Task: estimate the DFT-PBE result for Co₃RhAl₄ in #229 (on the lattice of Ru3RhAl4).
Answer: largest single-site spin moment (m_max) 0.000 μ_B, ν (Hill average) 0.239, aggregate compressional wave velocity VP 5.779 km s⁻¹, polycrystalline transverse sound velocity 3.385 km s⁻¹, Debye temperature from elastic wave velocities 469.1 K and spin polarisation near the Fermi level 15.89 %

Q: What does rev-vdW-DF2 give for hexagonal BN (+2.4% uniaxial strain along [11-20], other dimensions held)?
A: The E(ε) − E(0) is 13.39 meV/atom and the stress along the uniaxial loading direction (positive for tension) is 19.87 GPa.

Q: What does rev-vdW-DF2 give for Sb2RuCoO6 in P4mm?
A: The a is 3.747 angstrom, the length of lattice vector c is 9.156 angstrom, the ρ is 6.454 g cm⁻³, the nearest-neighbor distance averaged over all atoms is 1.989 angstrom, the minimum first-shell coordination distance d_min of Co is 1.872 angstrom and the longest center-to-vertex distance in the Co coordination polyhedron is 2.029 angstrom.

Q: What does DFT-PBEsol give for Cu₂TlSe₂ in #139 (-2.4% biaxial strain in the (100) plane)?
A: The calculated bandgap is 0.00 eV.